compound & symmetry & case & theory & result \\
\hline
ordered TiSe1.75Te0.25 & P3m1, no. 156 & - & r2SCAN+D3(BJ) & mean density of states in a window of roughly ±0.4 eV centred on EF 0.345 states/eV per atom \\
Ag2Sb2MnSe6 & C2 & C2 order with 44% unlike pairs & r2SCAN+rVV10 & mean density of states in a window of roughly ±0.4 eV centred on EF 0.380 states/eV per atom; spin polarisation of the electronic states near the Fermi level 37.39 %; largest on-site spin moment 4.188 μB \\
NbMo2VSe8 & P2/m, no. 10 & - & r2SCAN & mean density of states in a window of roughly ±0.4 eV centred on EF 0.709 states/eV per atom \\
Zr2Nb2Cr6CoNi & P2/m & on the lattice of Ta2Nb2Cr6CoNi & r2SCAN & mean density of states in a window of roughly ±0.4 eV centred on EF 1.155 states/eV per atom \\
WTi & P4/mmm, no. 123 & - & LDA & mean density of states in a window of roughly ±0.4 eV centred on EF 1.502 states/eV per atom \\
V2P & Pnma, no. 62 & - & rev-vdW-DF2 & mean density of states in a window of roughly ±0.4 eV centred on EF 0.824 states/eV per atom \\
V5C6 & Cmmm & on the lattice of V5B6 & SOGGA & mean density of states in a window of roughly ±0.4 eV centred on EF 0.558 states/eV per atom \\
ordered Sn0.375Si0.625C & P3m1, no. 156 & external pressure of 1.5 GPa & SOGGA & mean density of states in a window of roughly ±0.4 eV centred on EF 0.185 states/eV per atom \\